Computed values

According to HSE06, Ru incorporated on the Si sublattice (Ru_Si) in 4H-silicon carbide (4H polytype, charge -1, spin 1/2, on the hexagonal site of Si, about Cs symmetry, nucleus: Si with 4 C at 1.87 to 1.90 Å, 3.09 Å from the atom with the most spin, mean of 2 alike) (remark: the isotropic part lacks core polarization) has an A_iso(²⁹Si) of -11.0 MHz and an anisotropic ²⁹Si hyperfine constant b (A∥ = a + 2b) of -0.70 MHz.
At the DD-PBE0 on HSE06 geometries level, Au on Si's site next to In on Si's site in diamond cubic Si in Fd-3m (charge 0, spin 1, about C3v symmetry, nucleus: Si with 4 Si at 2.34 to 2.36 Å, 3.93 Å from the atom with the most spin, mean of 6 alike) (remark: the ground state is unsure; the isotropic part lacks core polarization) shows an A_iso(²⁹Si) of -2.76 MHz and an anisotropic ²⁹Si hyperfine constant b (A∥ = a + 2b) of -1.81 MHz.